Calculated properties

Co3Pt4Cu [P4/mmm, #123] by EAM (force field) (remark: without LO-TO splitting) -> ω_max(Γ) 245 cm^-1
Au2Bi3 [P6_3/mmc, #194] by DFT-PBEsol (remark: without LO-TO splitting) -> ω_max(Γ) 121 cm^-1
Zr3MoC2N2 [Cm, #8] by DFT-PBEsol (remark: without LO-TO splitting) -> ω_max(Γ) 655 cm^-1
Au8InSn2 [C2/m, #12] by DFT-PBEsol (remark: without LO-TO splitting) -> ω_max(Γ) 138 cm^-1
MgHgS2 [Pmc21] by SevenNet-0+D3(BJ) (machine-learned potential) (remark: without LO-TO splitting) -> ω_max(Γ) 336 cm^-1
Nb2CSTe [P3m1, #156] by rVV10 (remark: without LO-TO splitting) -> ω_max(Γ) 551 cm^-1
RbBa2TaO5 [Immm, #71] by DFT-PBEsol (remark: without LO-TO splitting) -> ω_max(Γ) 673 cm^-1
Fe8Ni [I4/mmm, #139] by PET-OMat-S (machine-learned potential) (remark: without LO-TO splitting) -> ω_max(Γ) 287 cm^-1
Co2AgCu [I4/mmm] by DFT-PBEsol (remark: without LO-TO splitting) -> ω_max(Γ) 255 cm^-1
IrCo8 [I4/mmm, #139] by MACE-MPA-0 (machine-learned potential) (remark: without LO-TO splitting) -> ω_max(Γ) 235 cm^-1
Pd2Ni [Immm, #71] by MEAM (force field) (remark: without LO-TO splitting) -> ω_max(Γ) 201 cm^-1
Zr2IrPtSi2 [Pmn2_1, #31] by MACE-MPA-0 (machine-learned potential) (remark: without LO-TO splitting) -> ω_max(Γ) 347 cm^-1
CaAuBiSe3 [P2_1/m, #11] by PET-OMAD-S (machine-learned potential) (remark: without LO-TO splitting) -> ω_max(Γ) 189 cm^-1
Ag3Cu2 [P4/mmm, #123] by DFT-PBEsol (remark: without LO-TO splitting) -> ω_max(Γ) 229 cm^-1
Ni2AuCu [I-4m2, #119] by DFT (r2SCAN) (remark: doubtful; without LO-TO splitting) -> ω_max(Γ) 235 cm^-1
Mg2Rh [P-62m, #189] by DFT-PBEsol (remark: without LO-TO splitting) -> ω_max(Γ) 347 cm^-1